Calculated properties

Within DFT-r2SCAN, a Zn atom (bonded to 4 O; 3.95 Å from the defect) at an O vacancy holding two H (charge 0; as two H on metals; the missing O was bonded to 2 In and 2 Zn; nearest metals Zn at 1.8 Å, Zn at 2.0 Å, In at 2.2 Å, Ga at 3.4 Å and Ga at 3.5 Å) in a-InGaZnO4 cooled at a rate of 270 × 10¹² K/s (remark: such values missed their lab check; a learned potential made the glass; includes a lasting rearrangement of the glass) is found to have a quadrupole coupling C_Q of ⁶⁷Zn of -14.1 MHz and a field-gradient asymmetry η of 0.72.

A Zn atom (neighbours O at 1.83, 1.84 and 2.04 Å; nearest metal In at 2.90 Å; 2.4 Å from the defect) at an O vacancy (charge +2; the missing O was bonded to 1 Ga and 2 Zn; nearest metals Zn at 2.4 Å, Zn at 2.5 Å, Ga at 2.7 Å, In at 2.9 Å and Ga at 3.4 Å) in a-In–Ga–Zn–O with cation ratio In:Ga:Zn = 5:1:3 was studied in HSE06 on r²SCAN geometries (remark: such values missed their lab check; a learned potential made the glass; the sign means little, as η is near 1), where its quadrupole coupling C_Q of ⁶⁷Zn equals -48.9 MHz and its field-gradient asymmetry η equals 0.94.

Within HSE06 on r²SCAN geometries, a Zn atom (bonded to 4 O; 3.53 Å from the defect) at an O vacancy holding one H (charge -1; as H on metal; the missing O was bonded to 4 Zn; nearest metals Zn at 1.7 Å, Zn at 2.1 Å, Zn at 2.2 Å, Zn at 2.7 Å and Ga at 3.1 Å) in non-crystalline Ga-Zn oxide of metal composition Ga:Zn = 1:5 (remark: such values missed their lab check; a learned potential made the glass; it may ionize in a larger cell; metals trap two of the electrons, and in HSE06 such forms are almost never as stable as charge +1) is found to have a quadrupole coupling C_Q of ⁶⁷Zn of -22.0 MHz.

Within LAK on r²SCAN geometries, a Zn atom (bonded to 4 O at 1.90 to 2.08 Å) in non-crystalline Ga-Zn oxide of metal composition Ga:Zn = 1:1 (quenched sample no. 2, free of defects) (remark: such values missed their lab check; a learned potential made the glass; the sign means little, as η is near 1) is found to have a quadrupole coupling C_Q of ⁶⁷Zn of -24.0 MHz.

Within DFT-r2SCAN, a Zn atom (bonded to 5 O; 3.13 Å from the defect) at an O vacancy (charge 0; the missing O was bonded to 3 Ga; nearest metals Ga at 1.5 Å, Ga at 1.7 Å, Ga at 2.3 Å, Ga at 3.1 Å and Zn at 3.1 Å) in a-In–Ga–Zn–O with cation ratio In:Ga:Zn = 1:4:1 (remark: such values missed their lab check; a learned potential made the glass) is found to have a quadrupole coupling C_Q of ⁶⁷Zn of 13.3 MHz and a field-gradient asymmetry η of 0.78.

Within DFT-r2SCAN, a Zn atom (bonded to 4 O at 1.90 to 2.23 Å) in amorphous In-Ga-Zn oxide (In:Ga:Zn = 2:1:2) (defect-free, quenched sample 1) (remark: such values missed their lab check; a learned potential made the glass) is found to have a quadrupole coupling C_Q of ⁶⁷Zn of 34.7 MHz and a field-gradient asymmetry η of 0.43.

Within DFT-r2SCAN, a Zn atom (bonded to 5 O; to 4 O without the defect; 3.92 Å from the defect) at interstitial H (charge -1; as H on metal; nearest metals Zn at 1.6 Å, Zn at 1.9 Å, Zn at 2.4 Å, Zn at 2.4 Å and Zn at 2.9 Å) in amorphous In-Zn oxide (In:Zn = 1:5) (remark: such values missed their lab check; a learned potential made the glass; usually not the lowest form at this charge) is found to have a quadrupole coupling C_Q of ⁶⁷Zn of -18.3 MHz and a field-gradient asymmetry η of 0.39.

A Zn atom (bonded to 4 O at 1.89 to 2.02 Å) in amorphous In-Ga-Zn oxide (In:Ga:Zn = 3:1:2) (defect-free, quenched sample 2) was studied in DFT-r2SCAN (remark: such values missed their lab check; a learned potential made the glass), where its quadrupole coupling C_Q of ⁶⁷Zn equals 17.6 MHz and its field-gradient asymmetry η equals 0.25.